Simulation summary

CaCs2O4Sn (space group P1); SevenNet-l3i5 (machine-learned potential); bulk modulus B_0 65 GPa
Nb2Si6Ta (space group I2_12_12_1), I212121 configuration, 67% heteroatomic pairs; DFT-r2SCAN; density of states N(E) averaged over approximately E_F ± 0.4 eV 0.295 states/eV per atom; ΔE relative to the C222 configuration 0.021 meV/atom
MgSn3 (space group Pm-3m), on the lattice of LaSn3; LDA (VWN); calculated bandgap 0.00 eV
F2O3S2Sn (space group P3_121); r²SCAN+D3(BJ); theoretical density 3.672 g/cm³; avg. NN distance r_NN 1.705 Å; a-axis lattice constant 5.720 Å; unit cell dimension c 12.87 Å; mean Sn-site bond distance (CN = 2) 1.951 Å
Al2Ge2Sr3 (space group Immm); PET-OMAD-S (machine-learned potential); V/N 27.5 Å3/atom
Ag3GeS4 (space group Pmn2_1), under uniaxial strain of +2% in the [001] direction, other dimensions fixed; DFT-r2SCAN; avg. NN distance r_NN 2.345 Å; shortest Ge–neighbor distance in the first coordination shell 2.236 Å; longest Ge–neighbour distance in the first coordination sphere 2.245 Å
HNbSSe (space group R3m), uniaxial [11-20] strain of -1.5%; DD-r²SCANH; calculated bandgap 2.19 eV
O16SeSr2TeV4 (space group C2/m); DFT-r2SCAN; V/N 15.1 Å3/atom
TaAu2 (space group P6/mmm); MACE-MPA-0 (machine-learned potential); lowest zone-center optical phonon frequency (negative if imaginary) 38.77 1/cm
CeGe3Ir (space group I4mm); DFT-PBEsol; magnetization M 0.11 μB/atom
AsBBaS4 (space group C2/m); DFT-HSE06; calculated E_g^dir 3.245 eV
Ag2Mn (space group C2/m); DFT-PBEsol; V/N 15.8 Å3/atom